Simulation summary

Crystal & Method & Remark & Reaction threshold energy from thermochemistry at 0 K [eV] \\
\hline
dissociative ionization of gaseous PCl$_{2}$(SH) into PCl(SH) + Cl⁺ + 2 e⁻ by electron impact & ωB97M-V//ωB97X-D3(BJ) & not checked against measurements & 16.28 \\